With rev-vdW-DF2, we obtain for Si2Cl6/C54-TiSi2(131) (Si/Ti-terminated, axis convention a < b < c) (remark: this method missed its lab check on binding energies) a harmonic Gibbs free energy of adsorption at 10 Pa and 200 °C of 0.16 eV, a harmonic Gibbs free energy of adsorption at 10 Pa and 300 °C of 0.42 eV and a harmonic Gibbs free energy of adsorption at 10 Pa and 400 °C of 0.68 eV.
With optB88-vdW//rev-vdW-DF2, we obtain for SiCl3I adsorbed on Co/Si-terminated CoSi2(110) (remark: the same calculation in rev-vdW-DF2 missed its lab check on binding energies) a harmonic Gibbs free energy of adsorption at 10 Pa and 200 °C of 0.50 eV, a harmonic Gibbs free energy of adsorption at 10 Pa and 300 °C of 0.75 eV and a harmonic Gibbs free energy of adsorption at 10 Pa and 400 °C of 1.00 eV.
With rev-vdW-DF2, we obtain for CH3CCH adsorbed on Al-terminated Ni2Al3(10-11) (remark: this method missed its lab check on binding energies) a harmonic Gibbs free energy of adsorption at 10 Pa and 200 °C of -1.35 eV, a harmonic Gibbs free energy of adsorption at 10 Pa and 300 °C of -1.07 eV and a harmonic Gibbs free energy of adsorption at 10 Pa and 400 °C of -0.80 eV.
With r²SCAN+rVV10//rev-vdW-DF2, we obtain for Al(CH3CH(CH2)CH3)2(N(CH3)2) adsorbed on Al-terminated D023-ZrAl3(110) (remark: the same calculation in rev-vdW-DF2 missed its lab check on binding energies; some starts fell apart, so it may be short-lived) a harmonic Gibbs free energy of adsorption at 10 Pa and 200 °C of -0.60 eV, a harmonic Gibbs free energy of adsorption at 10 Pa and 300 °C of -0.29 eV and a harmonic Gibbs free energy of adsorption at 10 Pa and 400 °C of 0.02 eV.